Calculated properties

Task: estimate the r2SCAN result for YRu$_2$Ge$_2$ in I4/mmm, no. 139.
Answer: formation energy from the elements -0.7 eV/atom

Q: What does r2SCAN give for MgPd2Si in Cmcm?
A: The formation energy from the elements is -0.7 eV/atom.

Q: What does r2SCAN give for Li$_6$Mg$_3$Tl in P2$_1$/m, no. 11?
A: The root mean square Fermi velocity is 7.57 10⁵ m/s, the plasma frequency along the a axis is 4.85 eV, the plasma frequency for light polarized along b is 5.88 eV and the Drude plasma frequency for E ∥ c is 4.67 eV.

Task: estimate the r2SCAN result for the (110) Ag$_2$CdGeSe$_4$ surface in Pna2$_1$, no. 33.
Answer: surface energy 0.3 J m⁻²